[r²SCAN] GaAuMg2Ba (I4mm): partial DOS of Ba 5d states at EF per eV and Ba atom = 1.17, partial DOS of Au 5d states at EF per eV and Au atom = 0.072, partial DOS of Ga 4s states at EF per eV and Ga atom = 0.046, partial DOS of Ga 4p states at EF per eV and Ga atom = 1.33
[r²SCAN] Ti4RuRh3 (P4/mmm): partial DOS of Ti 3d states at EF per eV and Ti atom = 1.08, partial DOS of Ru 4d states at EF per eV and Ru atom = 0.31, partial DOS of Rh 4d states at EF per eV and Rh atom = 0.72
[r²SCAN] RhWP2 (P6_3/mmc): partial DOS of W 5d states at EF per eV and W atom = 0.47, partial DOS of Rh 4d states at EF per eV and Rh atom = 0.59, partial DOS of P 3p states at EF per eV and P atom = 0.29
[r²SCAN] Ti3PdSe6 (R-3): partial DOS of Pd 4d states at EF per eV and Pd atom = 0.51, partial DOS of Ti 3d states at EF per eV and Ti atom = 0.51, partial DOS of Se 4p states at EF per eV and Se atom = 0.16
[r²SCAN] Al7Ir4Mg3 (C2/m): partial DOS of Ir 5d states at EF per eV and Ir atom = 0.34, partial DOS of Al 3p states at EF per eV and Al atom = 0.30
[r²SCAN+U] Ge2W9O27 (Cm): partial DOS of Ge 4s states at EF per eV and Ge atom = 0.001, partial DOS of Ge 4p states at EF per eV and Ge atom = 0.047, partial DOS of W 5d states at EF per eV and W atom = 0.40, partial DOS of O 2p states at EF per eV and O atom = 0.025
[r²SCAN] Zn2Ni2Mn (C2/m): partial DOS of Mn 3d states at EF per eV and Mn atom = 0.30, partial DOS of Ni 3d states at EF per eV and Ni atom = 0.49, partial DOS of Zn 3d states at EF per eV and Zn atom = 0.009
[r²SCAN] Ga2Zn5 (Ibam): partial DOS of Zn 3d states at EF per eV and Zn atom = 0.008, partial DOS of Ga 4s states at EF per eV and Ga atom = 0.097, partial DOS of Ga 4p states at EF per eV and Ga atom = 0.33
[r²SCAN] RuCoZr2 (P4/mmm): partial DOS of Zr 4d states at EF per eV and Zr atom = 0.56, partial DOS of Co 3d states at EF per eV and Co atom = 0.24, partial DOS of Ru 4d states at EF per eV and Ru atom = 0.23
[r²SCAN] InRh2Si (Cmcm): partial DOS of Rh 4d states at EF per eV and Rh atom = 0.35, partial DOS of In 5s states at EF per eV and In atom = 0.021, partial DOS of In 5p states at EF per eV and In atom = 0.19, partial DOS of Si 3p states at EF per eV and Si atom = 0.17
[r²SCAN+rVV10] KI2Br6 (C2/c): partial DOS of I 5p states at EF per eV and I atom = 0.56, partial DOS of Br 4p states at EF per eV and Br atom = 0.21
[r²SCAN] YZrAs2 (P4/mmm): partial DOS of Y 4d states at EF per eV and Y atom = 0.31, partial DOS of Zr 4d states at EF per eV and Zr atom = 0.85, partial DOS of As 4s states at EF per eV and As atom = 0.006, partial DOS of As 4p states at EF per eV and As atom = 0.11
[r²SCAN] Fe4Pt5Zn (P4/mmm): partial DOS of Fe 3d states at EF per eV and Fe atom = 0.82, partial DOS of Pt 5d states at EF per eV and Pt atom = 0.23, partial DOS of Zn 3d states at EF per eV and Zn atom = 0.008
[r²SCAN+rVV10] BiLa6P2S3 (C2/m): partial DOS of La 5d states at EF per eV and La atom = 0.54, partial DOS of La 4f states at EF per eV and La atom = 0.095, partial DOS of Bi 6s states at EF per eV and Bi atom = 0.001, partial DOS of Bi 6p states at EF per eV and Bi atom = 0.13, partial DOS of P 3p states at EF per eV and P atom = 0.057, partial DOS of S 3p states at EF per eV and S atom = 0.049
[r²SCAN+rVV10] Sn3LaS6 (P2_1/m): partial DOS of La 5d states at EF per eV and La atom = 0.19, partial DOS of La 4f states at EF per eV and La atom = 0.089, partial DOS of Sn 5s states at EF per eV and Sn atom = 0.41, partial DOS of Sn 5p states at EF per eV and Sn atom = 0.095, partial DOS of S 3p states at EF per eV and S atom = 0.32
[r²SCAN] Ir2W (Cmcm): partial DOS of W 5d states at EF per eV and W atom = 0.70, partial DOS of Ir 5d states at EF per eV and Ir atom = 0.47
[r²SCAN] GaAg6Mg (P-1): partial DOS of Ag 4d states at EF per eV and Ag atom = 0.042, partial DOS of Ga 4s states at EF per eV and Ga atom = 0.082, partial DOS of Ga 4p states at EF per eV and Ga atom = 0.57
[r²SCAN] Al2Au8Ca (C2/m): partial DOS of Ca 3d states at EF per eV and Ca atom = 0.24, partial DOS of Au 5d states at EF per eV and Au atom = 0.066, partial DOS of Al 3p states at EF per eV and Al atom = 0.35
[r²SCAN] GaSc4GeN (Cmcm): partial DOS of Sc 3d states at EF per eV and Sc atom = 0.16, partial DOS of Ga 4s states at EF per eV and Ga atom = 0.001, partial DOS of Ga 4p states at EF per eV and Ga atom = 0.052, partial DOS of Ge 4s states at EF per eV and Ge atom = 0.001, partial DOS of Ge 4p states at EF per eV and Ge atom = 0.020, partial DOS of N 2p states at EF per eV and N atom = 0.005
[r²SCAN] Ti6P2O (C2/m): partial DOS of Ti 3d states at EF per eV and Ti atom = 0.78, partial DOS of P 3p states at EF per eV and P atom = 0.040, partial DOS of O 2p states at EF per eV and O atom = 0.048
[r²SCAN] Zn4Cu4Pd (I4/mmm): partial DOS of Pd 4d states at EF per eV and Pd atom = 0.19, partial DOS of Cu 3d states at EF per eV and Cu atom = 0.093, partial DOS of Zn 3d states at EF per eV and Zn atom = 0.007
[r²SCAN] Al4Zn3AgBa2 (P-4m2): partial DOS of Ba 5d states at EF per eV and Ba atom = 0.73, partial DOS of Ag 4d states at EF per eV and Ag atom = 0.075, partial DOS of Zn 3d states at EF per eV and Zn atom = 0.013, partial DOS of Al 3p states at EF per eV and Al atom = 0.60
[r²SCAN] Ta4Mo5 (I4/mmm): partial DOS of Ta 5d states at EF per eV and Ta atom = 0.47, partial DOS of Mo 4d states at EF per eV and Mo atom = 0.35
[r²SCAN] Ga2La3 (C2/c): partial DOS of La 5d states at EF per eV and La atom = 0.61, partial DOS of La 4f states at EF per eV and La atom = 0.079, partial DOS of Ga 4s states at EF per eV and Ga atom = 0.018, partial DOS of Ga 4p states at EF per eV and Ga atom = 0.26
[r²SCAN] TiIr4Zn2Sn (P4/mmm): partial DOS of Ti 3d states at EF per eV and Ti atom = 0.25, partial DOS of Ir 5d states at EF per eV and Ir atom = 0.25, partial DOS of Zn 3d states at EF per eV and Zn atom = 0.007, partial DOS of Sn 5s states at EF per eV and Sn atom = 0.037, partial DOS of Sn 5p states at EF per eV and Sn atom = 0.099
[r²SCAN] Ni2MgCeAs2 (P-3m1): partial DOS of Ce 5d states at EF per eV and Ce atom = 0.42, partial DOS of Ce 4f states at EF per eV and Ce atom = 1.69, partial DOS of Ni 3d states at EF per eV and Ni atom = 0.55, partial DOS of As 4s states at EF per eV and As atom = 0.010, partial DOS of As 4p states at EF per eV and As atom = 0.27
[r²SCAN] Nb2SnF11 (Ibam): partial DOS of Sn 5s states at EF per eV and Sn atom = 0.005, partial DOS of Sn 5p states at EF per eV and Sn atom = 0.017, partial DOS of Nb 4d states at EF per eV and Nb atom = 0.53, partial DOS of F 2p states at EF per eV and F atom = 0.028
[r²SCAN] Sn4Ir3MgSr2 (P-4m2): partial DOS of Sr 4d states at EF per eV and Sr atom = 0.55, partial DOS of Ir 5d states at EF per eV and Ir atom = 0.78, partial DOS of Sn 5s states at EF per eV and Sn atom = 0.035, partial DOS of Sn 5p states at EF per eV and Sn atom = 0.53
[r²SCAN] IrRu3Y2 (R-3m): partial DOS of Y 4d states at EF per eV and Y atom = 0.23, partial DOS of Ru 4d states at EF per eV and Ru atom = 1.00, partial DOS of Ir 5d states at EF per eV and Ir atom = 0.91
[r²SCAN+rVV10] Bi3As (Pmm2): partial DOS of Bi 6s states at EF per eV and Bi atom = 0.011, partial DOS of Bi 6p states at EF per eV and Bi atom = 0.074, partial DOS of As 4s states at EF per eV and As atom = 0.007, partial DOS of As 4p states at EF per eV and As atom = 0.050
[r²SCAN] Ru2Ba2P2N (C2/m): partial DOS of Ba 5d states at EF per eV and Ba atom = 0.25, partial DOS of Ru 4d states at EF per eV and Ru atom = 0.72, partial DOS of P 3p states at EF per eV and P atom = 0.23, partial DOS of N 2p states at EF per eV and N atom = 0.25
[r²SCAN] Ag4Au3Zn4 (Imm2): partial DOS of Ag 4d states at EF per eV and Ag atom = 0.037, partial DOS of Au 5d states at EF per eV and Au atom = 0.061, partial DOS of Zn 3d states at EF per eV and Zn atom = 0.004